DFT results

intermetallic CoRu<sub>5</sub>Ir<sub>6</sub> [Immm] by r²SCAN → principal EFG component V<sub>zz</sub> at the Co site -1.29 ×10²¹ V/m², modulus of the cobalt nuclear quadrupole coupling e²Qq/h 13.1 MHz, highest pure quadrupole resonance frequency of cobalt 2.78 MHz